CoGaHfRu (F-43m); LDA; V/N: 14 A^3/atom
BrLaO2Pb (I4mm); PET-OMAD-S (machine-learned potential); isotropic shear modulus μ (Hill approximation): 24.67 GPa; Young's modulus E in the Hill approximation: 60.53 GPa; elastic tensor component C11: 99.31 GPa; elastic tensor component C12: 18.38 GPa; elastic tensor component C13: 12.69 GPa; elastic tensor component C33: 58.17 GPa
In3AlSb4 (R3m); HSE06; enthalpy of formation: -0.2 eV atom⁻¹
Pt2SeS (Fmmm), -2.25% uniaxial strain along [100], other dimensions held; rev-vdW-DF2; E(ε) − E(0): 5.394 meV atom⁻¹; σ_uniaxial (tensile > 0): -3.874 GPa